Computed values

- Zn5Se4Te (space group I-4m2), +2% biaxial strain in the (100) plane, other dimensions held: r2SCAN+D4 energy relative to the unstrained cell 8.450 meV/atom, mean in-plane stress, positive in tension 2.746 GPa
- zincblende zinc sulphide, -2% uniaxial strain along [001]: SCAN+rVV10 energy relative to the unstrained cell 1.502 meV/atom, uniaxial stress, positive in tension -1.018 GPa
- TiMnRhGe (space group F-43m), +0.8% biaxial strain in the (001) plane: LAK energy relative to the unstrained cell 1.925 meV/atom, mean in-plane stress, positive in tension 2.975 GPa
- HgZn4Te5 (space group R3m), -1.5% uniaxial strain along [1-100]: r2SCAN meta-GGA energy relative to the unstrained cell 1.241 meV/atom, uniaxial stress, positive in tension -0.881 GPa
- TiSiC2 (space group P-4m2), -1.5% uniaxial strain along [110]: DFT-LDA energy relative to the unstrained cell 0.647 meV/atom, uniaxial stress, positive in tension -1.052 GPa
- MgAs2 (space group I4122), +5.4% shear strain between [110] and [001]: DFT (PBEsol) energy relative to the unstrained cell 4.821 meV/atom, shear stress 1.201 GPa
- double perovskite strontium aluminum tantalate (space group Fm-3m), +1% biaxial strain in the (110) plane: optB88-vdW energy relative to the unstrained cell 2.771 meV/atom, mean in-plane stress, positive in tension 3.644 GPa
- Ag2CdSnS4 (space group Pm), +4.5% uniaxial strain along [100], other dimensions held: PET-OMat-S (machine-learned potential) energy relative to the unstrained cell 11.50 meV/atom, uniaxial stress, positive in tension 3.125 GPa
- CdZn2Te3 (space group Cc), +1.5% biaxial strain in the (001) plane: bond-order (force field) energy relative to the unstrained cell 3.694 meV/atom, mean in-plane stress, positive in tension 1.301 GPa
- InAl2PAs2 (space group I-4m2), -3% uniaxial strain along [110]: GFN1-xTB (tight binding) energy relative to the unstrained cell 2.914 meV/atom, uniaxial stress, positive in tension -1.276 GPa
- Cd3ZnTe4 (space group Amm2), +3% uniaxial strain along [100]: r2SCAN meta-GGA energy relative to the unstrained cell 3.914 meV/atom, uniaxial stress, positive in tension 1.238 GPa
- RuAl2 (space group Fddd), +1.5% uniaxial strain along [010]: MACE-MPA-0 (machine-learned potential) energy relative to the unstrained cell 2.696 meV/atom, uniaxial stress, positive in tension 4.118 GPa
- Cs2PtCl2Br2 (space group Pmm2), -1% biaxial strain in the (001) plane: rev-vdW-DF2 energy relative to the unstrained cell 0.633 meV/atom, mean in-plane stress, positive in tension -0.264 GPa
- InAl3Sb2P2 (space group P3m1), +1.5% uniaxial strain along [1-100]: DFT-LDA energy relative to the unstrained cell 1.586 meV/atom, uniaxial stress, positive in tension 1.315 GPa
- Cu4TiTe4 (space group I-42m), +1.5% uniaxial strain along [110], other dimensions held: r2SCAN meta-GGA energy relative to the unstrained cell 1.622 meV/atom, uniaxial stress, positive in tension 1.433 GPa
- Al2InGa2As5 (space group Cm), +1.2% biaxial strain in the (010) plane: PET-OMAD-S+D3(BJ) (machine-learned potential) energy relative to the unstrained cell 2.740 meV/atom, mean in-plane stress, positive in tension 1.570 GPa
- InGa5B2Sb8 (space group R3m), -2% uniaxial strain along [11-20]: DFT (PBEsol) energy relative to the unstrained cell 2.946 meV/atom, uniaxial stress, positive in tension -1.764 GPa
- K3InBr4 (space group I4/mmm), +2.4% biaxial strain in the (001) plane: DFT-LDA energy relative to the unstrained cell 6.201 meV/atom, mean in-plane stress, positive in tension 1.178 GPa
- Al3GaO4 (space group P1), +2.4% uniaxial strain along [001], other dimensions held: r2SCAN meta-GGA energy relative to the unstrained cell 5.055 meV/atom, uniaxial stress, positive in tension 4.503 GPa
- zincblende gallium(III) arsenide (space group F-43m), +2.4% uniaxial strain along [111]: r2SCAN meta-GGA energy relative to the unstrained cell 5.565 meV/atom, uniaxial stress, positive in tension 3.326 GPa
- zirconium germanate (space group Cmmm), +3% biaxial strain in the (001) plane: DFT (PBEsol) energy relative to the unstrained cell 21.32 meV/atom, mean in-plane stress, positive in tension 9.707 GPa
- BaSrAl2Ga2O8 (space group P-3), -0.5% biaxial strain in the (0001) plane: DFT (PBEsol) energy relative to the unstrained cell 0.484 meV/atom, mean in-plane stress, positive in tension -1.117 GPa
- Ca6S5Se (space group C2/m), -3% uniaxial strain along [100], other dimensions held: MACE-MPA-0 (machine-learned potential) energy relative to the unstrained cell 7.272 meV/atom, uniaxial stress, positive in tension -3.321 GPa
- scandium tantalate (space group I-4m2), -2.25% uniaxial strain along [001], other dimensions held: PET-OMAD-S (machine-learned potential) energy relative to the unstrained cell 3.931 meV/atom, uniaxial stress, positive in tension -4.301 GPa
- Ba3NiO4 (space group R-3c), -2.4% uniaxial strain along [11-20]: MACE-MPA-0+D3(BJ) (machine-learned potential) energy relative to the unstrained cell 3.674 meV/atom, uniaxial stress, positive in tension -2.706 GPa
- Al2PBi (space group I-42d), +1.5% uniaxial strain along [001]: DFT (PBEsol) energy relative to the unstrained cell 1.012 meV/atom, uniaxial stress, positive in tension 0.873 GPa
- MgZn4Se2Te3 (space group R3m), -1% uniaxial strain along [1-100]: SevenNet-l3i5 (machine-learned potential) energy relative to the unstrained cell 0.448 meV/atom, uniaxial stress, positive in tension -0.506 GPa
- antiperovskite Ca3SnO (space group Pm-3m), +1.5% biaxial strain in the (111) plane, other dimensions held: optB88-vdW energy relative to the unstrained cell 4.336 meV/atom, mean in-plane stress, positive in tension 2.150 GPa
- KLuO2 (space group P63/mmc), +6.75% shear strain between [1-100] and [11-20]: DFT (PBEsol) energy relative to the unstrained cell 16.55 meV/atom, shear stress 5.234 GPa
- Sc2CF2 (space group R-3m), +0.75% biaxial strain in the (0001) plane: r2SCAN+D3(BJ) energy relative to the unstrained cell 1.429 meV/atom, mean in-plane stress, positive in tension 2.333 GPa
- Ga2AlBN4 (space group P-42m), +2.25% shear strain between [100] and [001]: DFT (PBEsol) energy relative to the unstrained cell 2.827 meV/atom, shear stress 4.207 GPa
- wurtzite GaN (space group P63mc), +2% biaxial strain in the (10-10) plane: PET-OMat-S (machine-learned potential) energy relative to the unstrained cell 10.73 meV/atom, mean in-plane stress, positive in tension 7.020 GPa